Simulation summary

We ran DFT (PBEsol) on VTiSi2 (space group Cmmm) and found that its N(E) within ~0.2 eV of E_F is 0.635 states/eV per atom and its average v_F is 3.297 10⁵ m/s. When SrCuOS (space group Pmmm) is calculated with DFT (PBEsol), the mean atomic volume is 17.7 Å3/atom.